Simulation summary

1. InAlPSb(112̄0) slab [P3m1], film 8.5 angstroms in thickness: mBEEF E_vac − E_VBM 5.3 eV
2. ordered WS₁.₅Te₀.₅, Se substitutional on S (site 2 of 3) in a sheet, 16.7% Se substitution: HISS (remark: doubtful: the k-mesh, or the interpolation on it, may be too coarse) E_vac − E_VBM 6.4 eV
3. SrMg₂As₂(101̄1) slab [P3̄m1], film 10.1 angstroms in thickness: BEEF-vdW E_vac − E_VBM 4.1 eV
4. SrHN(100) slab [Cmcm], film 12.9 angstroms in thickness: HISS E_vac − E_VBM 3.1 eV
5. Sr₃SSe₂(010) slab [Immm], film 6.1 angstroms in thickness: BLYP E_vac − E_VBM 4.3 eV
6. ordered Ga₀.₆Al₀.₄P(100) slab [C2], film 17.2 angstroms in thickness: HISS E_vac − E_VBM 5.5 eV
7. YbBr₂(010) slab [Pnnm], film 13.5 angstroms in thickness: PBEsol (remark: 4f levels left out) E_vac − E_VBM 7.4 eV
8. BaMgBiF(100) slab [P4/nmm], film 9.3 angstroms in thickness: r²SCAN+D3(BJ)-ATM E_vac − E_VBM 3.3 eV
9. CdS(001) slab [P4₂/mnm], film 10.4 angstroms in thickness: optB88-vdW E_vac − E_VBM 6.0 eV [experiment: CdS (P63mc): ionisation energy = 7.21 eV]
10. PdTeI(001) slab [P4₂/mmc], film 11.2 angstroms in thickness: r²SCAN+SOC E_vac − E_VBM 5.5 eV
11. NiC₄N₂H₈O₄ [C2/m], atomically thin sheet, 2-layer stack: r²SCAN E_vac − E_VBM 5.3 eV
12. Mg₂Cd₂ZnS₅(010) slab [Cm], film 6.0 angstroms in thickness: PBEsol+D3 E_vac − E_VBM 5.9 eV
13. alpha-GaBr₂(001) slab, film 5.0 angstroms in thickness: HSE06 E_vac − E_VBM 7.2 eV
14. Ca₂MnN₃(001) slab [P1̄], film 5.8 angstroms in thickness: r²SCAN E_vac − E_VBM 3.1 eV
15. BaCaSn(001) slab [Pnma], film 19.1 angstroms in thickness: HSE06 E_vac − E_VBM 2.5 eV
16. Tl₂GeF₆(112̄0) slab [P3̄m1], film 11.6 angstroms in thickness: r²SCAN E_vac − E_VBM 8.0 eV
17. K₂MnHgCl₆(110) slab [P1̄], film 14.4 angstroms in thickness: HSE06 (remark: not the ground state) E_vac − E_VBM 7.6 eV
18. Li2PbGeSe4 [I-42m], (100) surface, 6.8 Å film: r²SCAN E_vac − E_VBM 6.3 eV
19. ordered Mg₀.₂Cd₀.₈O(110) slab [I4/mmm], film 9.3 angstroms in thickness: PBEsol E_vac − E_VBM 4.8 eV
20. LaAs₂(001) slab [P2₁/c], film 20.3 angstroms in thickness: MS-B86bl E_vac − E_VBM 3.4 eV
21. Ca₅As₄P₄(010) slab [C2/m], film 18.1 angstroms in thickness: r²SCAN+D3(BJ) E_vac − E_VBM 3.8 eV
22. Hg₄ZnSe₂Te₃(100) slab [Imm2], film 8.9 angstroms in thickness: PBEsol E_vac − E_VBM 5.0 eV
23. GaTeSiAs [P3m1], atomically thin sheet, 4-layer stack: GAM (remark: doubtful) E_vac − E_VBM 5.1 eV
24. Cs2ThI6 [Fm-3m], (111) surface, 6.9 Å film: HSE03 E_vac − E_VBM 6.5 eV